Calculated properties

formula, theory, maximum local moment m_max [μB], Js [T], spin polarization ratio at the Fermi energy (absolute value) [%], FM stabilisation energy against the most favourable competing order [meV per magnetic atom]
LiV2O4 spinel, r2SCAN+U, 1.20, 0.50, 100, 11